Computed values

trigonal WSSe [P3m1], +1.5% biaxial strain parallel to (0001), zero out-of-plane strain by PET-OMat-S+D3(BJ) (machine-learned potential) -> energy relative to the unstrained structure 6.404 meV/atom, ⟨σ_∥⟩ (tension positive) 3.613 GPa
trigonal ordered Hf0.8Zr0.2S1.8Se0.2 [P3m1] by TASK -> hole effective mass (harmonic mean over directions) 0.364 mₑ
cubic He (helium) [Im-3m], under an applied pressure of 2 GPa by optB86b-vdW -> average volume per atom 11 Å^3/atom
monoclinic C6H6IP [P21/m] by LDA -> computed electronic band gap 2.7 eV
tetragonal Al5Ni2Hf [I4/mmm] by PBEsol -> ΔE_f -0.6 eV per atom
hexagonal Cu2Co3Ba [P6/mmm] by HSE06 -> average volume per atom 17 Å^3/atom
monoclinic MgCaO4 [P21/c] by PBEsol -> average volume per atom 11 Å^3/atom
Hf5Mn4Co [P4/mmm] by PBEsol -> net magnetic moment μ 0.2 μB/atom
rhombohedral ordered In0.2Ga0.8P0.2As0.8 [R3m], under an applied pressure of 4 GPa by HSE06 -> computed lowest direct bandgap 1.225 eV
triclinic C16H4Br4N4 [P-1] by rVV10 -> computed electronic band gap 1.4 eV
orthorhombic GaFeMn [Pnma] by PBEsol -> lowest q = 0 optical phonon frequency ν_opt (minus sign if imaginary) 80.59 cm-1
tetragonal CaTiO3 [I4/mcm], -0.75% uniaxial strain along [110] by HSE06 (remark: without LO-TO splitting) -> highest optical phonon frequency at Γ 866 cm-1
hexagonal ZrNbN2 [P-6m2] by MS-PBEl -> mean density of states in a window of roughly ±0.2 eV centred on E_F 0.370 states/eV per atom
cubic Cu3N (copper nitride) [Pm-3m], (110) in-plane biaxial strain of -1.6% by LC-ωPBE -> computed electronic band gap 4.7 eV; vs experiment: unstrained Cu3N (anti-ReO3, Pm-3m): optical gap 1.92 eV (UV-vis absorption)
In3Se4 [R-3m], -2.4% uniaxial strain along [1-100] by rVV10 -> mean density of states in a window of roughly ±0.2 eV centred on E_F 0.188 states/eV per atom, energy relative to the unstrained structure 3.185 meV/atom, stress along the uniaxial loading direction (positive for tension) -1.629 GPa
orthorhombic VCoO4 [Cmmm] by PBEsol -> average volume per atom 9 Å^3/atom